DFT results

| Compound | Symmetry | Case | Method | Work function Φ [eV] |
|---|---|---|---|---|
| ZrSi | I41/amd | (112) surface | DFT (r2SCAN) | 4.15 |
| Nb2NiSe6 | P-3m1 | (0001) surface | r²SCAN+rVV10 | 5.63 |
| tetragonal Hf4 Mo1 O1 Sc1 Tc2 | P4/mmm | (310) surface | DFT (r2SCAN) | 3.42 |
| RbNb3Se3 | P21/m | (10-2) surface | DFT (r2SCAN) | 3.74 |
| hexagonal B7 V3 | P6/m | (21-31) surface | DFT (r2SCAN) | 4.30 |
| tetragonal As3 Sb1 Sn2 | I4/mmm | (101) surface | r²SCAN+rVV10 | 4.63 |
| orthorhombic C5 Y4 | Pbam | (100) surface | DFT (r2SCAN) | 3.39 |
| cubic Ba2 O6 Ta1 Zn1 | Fm-3m | (110) surface | r²SCAN+rVV10 | 6.10 |
| monoclinic nickel diphosphide | - | (100) surface, without spin polarization | DFT (r2SCAN) | 5.02 |
| Sr2Ir3Sb | R-3m | (0001) surface | DFT (r2SCAN) | 2.16 |
| orthorhombic Ag1 Al1 Mg1 | Cmcm | (112) surface | DFT (r2SCAN) | 3.94 |
| cubic Li1 Ni1 Sc1 Si1 | F-43m | (210) surface, without spin polarization | DFT (r2SCAN) | 3.23 |
| L12 Pd3Sn | Pm-3m | (111) surface | DFT (r2SCAN) | 4.68 |
| cubic Al1 B1 Sc3 | Pm-3m | (210) surface | DFT (r2SCAN) | 2.87 |
| Sc2WOs3 | P63/mmc | (10-12) surface | DFT-LDA | 4.24 |
| tetragonal Mg1 Pt5 Si1 | P4/mmm | (112) surface | DFT (r2SCAN) | 5.11 |